DFT results

r2SCAN run on orthorhombic AgAu2Ca2 in Immm finished: density = 8.23 g/cm³, energy above competing phases = 22 meV/atom, cohesive energy = 3.44 eV/atom, states at Fermi level = 0.41 per eV per atom